DFT results

formula; space group; case; functional; remark; conduction-band effective mass [m₀]
Zn3PbHg2S6; P1, triclinic; -; r2SCAN+SOC; -; 0.27
Hf2Ti2SnS10; C2/m; -; rev-vdW-DF2; doubtful; 0.67
CuH; P6_3mc, hexagonal; (0001) in-plane biaxial strain of +2.4%; TPSS; -; 0.17
GaAlSe3; Cmc21; -; LMBJ; -; 0.46